Simulation summary

ordered CuSn0.5Si0.5P2 (Ama2, no. 40) by DFT-PBEsol => formation enthalpy -0.07 eV/atom
O (C2/m, no. 12), at p = 4.5 GPa by HSE06+D3(BJ) (remark: doubtful) => directional harmonic mean hole mass ⟨1/mh*⟩⁻¹ 1.927 m_0
Cd4SnS5 (I4/mmm) by hybrid DFT (HSE06) => computed VBM–CBM gap 0.00 eV
AgFe2SbTe4 (Ama2) by DFT-PBEsol (remark: not the ground state) => formation enthalpy 0.22 eV/atom
HfTi3Se8 (C2/m), +1.5% biaxial strain in the (001) plane by rev-vdW-DF2 (remark: doubtful: the average over energy may be far from the value at the Fermi level itself, and can even change the other way) => mean density of states in a window of roughly ±0.4 eV centred on EF 0.299 states/eV per atom
Hg3AsI3 (Pm, no. 6) by PET-OMAD-S (machine-learned potential) => lowest zone-center optical phonon frequency (negative if imaginary) 18.23 cm^-1
TlNbF8 (Amm2) by hybrid DFT (HSE06) => threshold energy for strong absorption (10 per micrometer) 5.673 eV, power reflection coefficient at 589 nm 5.364 %, n at 589 nm 1.603, imaginary part of the refractive index at 589 nm 0.000, n at 193 nm 1.874
Mg2La3In (Cmmm, no. 65) by DFT (r2SCAN) => atomic volume 31.3 Å³ per atom
ScBiO3 (Cc) by DFT-PBEsol => shortest bond length from Bi to its first coordination sphere 2.193 Å, maximum first-shell Bi–neighbour separation r_max 2.461 Å
Pt7Pd2 (P-31m) by PET-OMat-S (machine-learned potential) => formation enthalpy -0.02 eV/atom
L21 TiFe2Ga by DFT-PBEsol (remark: doubtful: the cell is unstable against strain in DFT) => longitudinal sound velocity vl (polycrystalline) 6.698 km/s, S-wave velocity of the polycrystalline material 3.724 km/s, θD from elastic constants 541.0 K
NdPd2Sn2 (I4/mmm, no. 139), -3% uniaxial deformation along [100], cell otherwise fixed by DFT-PBEsol => nearest-neighbor distance averaged over all atoms 2.767 Å, shortest bond length from Nd to its first coordination sphere 3.442 Å, maximum first-shell Nd–neighbour separation r_max 3.575 Å
ordered Mg0.2Cd0.8S0.6Te0.4 (R3m, no. 160), +1.5% uniaxial strain parallel to [0001] by hybrid DFT (HSE06) => mean transverse strain ε_trans -0.440 %
C6Br4O6Ru2 (C2/m, no. 12) by r2SCAN+rVV10 (remark: doubtful) => electron effective mass 3.12 m_0
C18H4Cl4As4S4 (P-1, no. 2), at p = 2 GPa by HSE06+D3(BJ) => computed VBM–CBM gap 1.46 eV
L12 TiPt3 (Pm-3m, no. 221), -3% uniaxial strain parallel to [110] by PBEsol+D3(BJ) => computed VBM–CBM gap 0.00 eV
HfSi5N8 (I-4, no. 82), biaxially strained by +3% in the (001) plane, cell otherwise fixed by G0W0+BSE => n_BSE(589 nm) 2.300
AgBC4N4 (P-43m, no. 215), biaxially strained by +1.6% in the (001) plane, cell otherwise fixed by r2SCAN+rVV10 => median optical transition energy E_med 8.253 eV
Ag2CoSiTe4 (I-42m, no. 121), +1.6% (001) biaxial strain by DFT (r2SCAN) => εzz (z normal to the (001) plane) -1.974 %
LiTiSe2 (R-3m, no. 166) by RPA@PBEsol (remark: doubtful: it includes the strain energy of another functional's geometry) => formation enthalpy -1.35 eV/atom
IrAl8 (I4/mmm, no. 139), at p = 10 GPa by hybrid DFT (HSE06) => mean density of states in a window of roughly ±0.2 eV centred on EF 0.359 states/eV per atom
InMn2Rh3 (P4/mmm, no. 123), +0.8% uniaxial strain parallel to [001] by DFT-PBEsol => magnetic moment per atom 1.38 μ_B/atom
SrMoO3 (Imma), -0.8% biaxial strain in the (001) plane by HSE03 (remark: doubtful) => atomic volume 12.3 Å³ per atom
Nb4Al3 (I4/mmm), +3% biaxial strain in the (001) plane by DFT-PBEsol => atomic volume 17.7 Å³ per atom
AmCl2 (P21/c) by EV93 => magnetic moment per atom 2.33 μ_B/atom
ordered Hg0.5Zn0.5SnSb2 (Fmm2, no. 42) by DFT (r2SCAN) => atomic volume 33.2 Å³ per atom
Sn2ZrS4Te2 (P-3m1), -2.25% uniaxial strain along [11-20], other dimensions held by rev-vdW-DF2 => mean density of states in a window of roughly ±0.2 eV centred on EF 0.423 states/eV per atom, strain energy Es 3.518 meV/atom, stress along the uniaxial loading direction (positive for tension) -1.860 GPa
ordered Hf0.5Ti0.5Zr2Si2 (P4/m, no. 83) by hybrid DFT (HSE06) => formation enthalpy -0.94 eV/atom
TiIn7 (Fm-3m, no. 225) by optB88-vdW => mean density of states in a window of roughly ±0.2 eV centred on EF 0.767 states/eV per atom
Zr4Mn2Ir4NiPtAl4 (I-42m, no. 121) by DFT (r2SCAN) => atomic volume 15.3 Å³ per atom
Nb3SnGe5 (C2, no. 5) by HISS+SOC => mean density of states in a window of roughly ±0.2 eV centred on EF 0.330 states/eV per atom
FeNiAu2 (P4mm, no. 99) by PET-OMat-S (machine-learned potential) (remark: without LO-TO splitting) => ω_max(Γ) 231 cm^-1